| formula | case | method | remark | result |
|---|---|---|---|---|
| amorphous phase of SiO2 | reaction Si-O + H2S → Si-SH + H-O of one molecule with one Si-O bond, bond with min. ETS among those tested | rev-vdW-DF2 on r²SCAN+rVV10 geometries | barely checked against measurements; a learned potential made the glass; probably about 0.2 eV too low, to judge by coupled cluster on molecules | activation barrier (from the molecule's lowest state beside the bond) 1.26 eV |
| clean Si(001)-2×1 (4-dimer supercell) | reaction Si2H6(g) → Si2H5* + H* (dissociative adsorption) at the two atoms of one dimer (bare Si and bare Si), 1.18 nm² supercell | RPBE//r²SCAN+rVV10 | r2SCAN+rVV10 missed its lab check on barriers | activation barrier (from the adsorbed state) 0.22 eV; transition-state energy (relative to the separated reactants) 0.30 eV; reverse barrier 1.90 eV; overall barrier (largest rise from any state to a later one) 0.30 eV |